Calculated properties

Crystal  Symmetry  System  Functional  Remark  Result
Sr4Th8Sn3Bi4Sb5  P63mc  -  r2SCAN+rVV10  -  V/N 35.1 Å³/atom
Ti3V2Ge3  P63/mcm  -  DFT-r2SCAN  -  V/N 15.1 Å³/atom
monazite-type YPO4  -  -  DFT-r2SCAN  -  enthalpy of formation -3.27 eV atom⁻¹
CsLi4BaSrLaAl12N16  I-4  -  DFT-r2SCAN  -  bulk elastic modulus 136 GPa
LiCuZnAl2Se2S3  C2221  -  DFT-r2SCAN  -  bulk elastic modulus 64 GPa
Mg2MnNi2Cu  Cmcm  (021) facet  DFT-r2SCAN  -  surface energy σ 1.61 J m-2
full-Heusler Fe2TiSi  -  (111) facet, spin polarization neglected  DFT-PBEsol  may be polar  surface energy σ 3.44 J m-2
LiCr4N5  P-1  -  DFT-r2SCAN  -  enthalpy of formation -0.75 eV atom⁻¹
UNi4As2  P42/mnm  spin polarization neglected  DFT-r2SCAN  -  mass per unit volume 10.73 g cm⁻³; atomization energy per atom 4.67 eV atom⁻¹; DOS at EF 1.372 per eV per atom
ZnSc3N2  P63/mmc  -  DFT-r2SCAN  -  largest local moment 0.03 μ_B; spontaneous magnetization 0.02 T; magnitude of the spin polarisation of the Fermi-level density of states 27 %
hexagonal Li2O2  P63/mmc  (0001) facet  DFT-r2SCAN  -  surface energy σ 0.97 J m-2
Lu11AgTa4O28  P1  -  r2SCANh  -  computed band-gap energy 1.88 eV
Zr5Pb2B8  P3m1  -  DFT-r2SCAN  -  total magnetic moment per atom 0.00 μ_B/atom
NiCu4Zn  C2  -  DFT-r2SCAN  -  computed band-gap energy 0.00 eV
Sb2TeSe2  P21/c  -  r2SCAN+rVV10  -  mass per unit volume 5.77 g cm⁻³; E_hull (compound itself excluded from the hull) 28 meV per atom; atomization energy per atom 2.89 eV atom⁻¹
In17NbMo2TcO36  P1  -  DFT-r2SCAN  -  mass per unit volume 6.92 g cm⁻³; E_hull (compound itself excluded from the hull) 46 meV per atom; atomization energy per atom 4.83 eV atom⁻¹